{"formula": "an isolated pair of neutral P and Ga atoms", "case": "lowest electronic state found, relative to the separate atoms", "xc": "scalar-relativistic PBE0", "remark": "not checked against measurements", "interaction potential at an internuclear distance of 0.2 Å [eV]": 8825.0, "interaction potential at an internuclear distance of 0.25 Å [eV]": 5517.0, "interaction potential at an internuclear distance of 0.3 Å [eV]": 3587.6, "interaction potential at an internuclear distance of 0.35 Å [eV]": 2411.6, "interaction potential at an internuclear distance of 0.4 Å [eV]": 1685.0, "interaction potential at an internuclear distance of 0.45 Å [eV]": 1221.6}
{"formula": "isolated system of one neutral aluminum atom and one neutral chromium atom", "case": "lowest-energy state found, with respect to the isolated atoms", "xc": "scalar-relativistic CCSD(T)", "remark": "not checked against measurements", "interaction potential at an internuclear distance of 2.4 Å [eV]": -1.083}
{"formula": "isolated system of one neutral niobium atom and one neutral indium atom", "case": "lowest-energy state found, with respect to the isolated atoms", "xc": "scalar-relativistic CCSD(T)", "remark": "not checked against measurements", "interaction potential at an internuclear distance of 0.9 Å [eV]": 356.5, "interaction potential at an internuclear distance of 1 Å [eV]": 226.7, "interaction potential at an internuclear distance of 1.1 Å [eV]": 149.0, "interaction potential at an internuclear distance of 1.2 Å [eV]": 100.0, "interaction potential at an internuclear distance of 1.3 Å [eV]": 67.55, "interaction potential at an internuclear distance of 1.4 Å [eV]": 45.55}
{"formula": "isolated system of one neutral sodium atom and one neutral scandium atom", "case": "lowest-energy state found, with respect to the isolated atoms", "xc": "scalar-relativistic LDA", "remark": "not checked against measurements", "interaction potential at an internuclear distance of 0.9 Å [eV]": 83.83, "interaction potential at an internuclear distance of 1 Å [eV]": 57.79, "interaction potential at an internuclear distance of 1.1 Å [eV]": 39.27, "interaction potential at an internuclear distance of 1.2 Å [eV]": 26.46, "interaction potential at an internuclear distance of 1.3 Å [eV]": 17.92, "interaction potential at an internuclear distance of 1.4 Å [eV]": 12.02}
{"formula": "isolated system of one neutral fluorine atom and one neutral sodium atom", "case": "lowest-energy state found, with respect to the isolated atoms", "xc": "scalar-relativistic Hartree-Fock", "remark": "not checked against measurements", "interaction potential at an internuclear distance of 0.8 Å [eV]": 59.86, "interaction potential at an internuclear distance of 0.9 Å [eV]": 43.56, "interaction potential at an internuclear distance of 1 Å [eV]": 28.55, "interaction potential at an internuclear distance of 1.1 Å [eV]": 18.27, "interaction potential at an internuclear distance of 1.2 Å [eV]": 10.19, "interaction potential at an internuclear distance of 1.3 Å [eV]": 4.720}
{"formula": "isolated system of one neutral silicon atom and one neutral copper atom", "case": "lowest-energy state found, with respect to the isolated atoms", "xc": "scalar-relativistic Hartree-Fock", "remark": "not checked against measurements", "interaction potential at an internuclear distance of 0.5 Å [eV]": 790.7, "interaction potential at an internuclear distance of 0.6 Å [eV]": 459.6, "interaction potential at an internuclear distance of 0.7 Å [eV]": 270.8, "interaction potential at an internuclear distance of 0.8 Å [eV]": 155.0, "interaction potential at an internuclear distance of 0.9 Å [eV]": 90.87, "interaction potential at an internuclear distance of 1 Å [eV]": 55.15}
{"formula": "isolated system of one neutral lithium atom and one neutral iridium atom", "case": "lowest-energy state found, with respect to the isolated atoms", "xc": "scalar-relativistic CCSD(T)", "remark": "not checked against measurements; lacks spin-orbit coupling, which matters here", "interaction potential at an internuclear distance of 1.3 Å [eV]": 6.085, "interaction potential at an internuclear distance of 1.4 Å [eV]": 3.476, "interaction potential at an internuclear distance of 1.5 Å [eV]": 1.744, "interaction potential at an internuclear distance of 1.6 Å [eV]": 0.504, "interaction potential at an internuclear distance of 1.8 Å [eV]": -1.161, "interaction potential at an internuclear distance of 2 Å [eV]": -2.028}
{"formula": "isolated system of one neutral hydrogen atom and one neutral lanthanum atom", "case": "lowest-energy state found, with respect to the isolated atoms", "xc": "scalar-relativistic LDA", "remark": "not checked against measurements", "interaction potential at an internuclear distance of 0.05 Å [eV]": 10546.0, "interaction potential at an internuclear distance of 0.07 Å [eV]": 6576.3, "interaction potential at an internuclear distance of 0.1 Å [eV]": 3813.8, "interaction potential at an internuclear distance of 0.125 Å [eV]": 2648.3, "interaction potential at an internuclear distance of 0.15 Å [eV]": 1944.8, "interaction potential at an internuclear distance of 0.2 Å [eV]": 1162.4}